formula; space group; system; functional; average volume per atom [A^3/atom]
Sn₄SbTe₂; R3̄m; no spin; r²SCAN; 33.6
ScPtAl; Pnma; -; HSEsol; 17.1
CsBaNb₂₂Bi₄; P4mm; -; r2SCAN+rVV10; 23.9
GaAl₃O₆; R3; -; r2SCAN+rVV10; 8.7
La₁₇ScZn₁₈Si₁₈; P6̄2m; -; GGA-PBEsol; 21.5
Cu₂₇Se₁₆; Pm; -; r²SCAN; 17.4
MgPt; P4/mmm; -; r²SCAN; 15.4
Sr₅ZrNb₃Te₆; I4/mmm; -; GGA-PBEsol; 30.5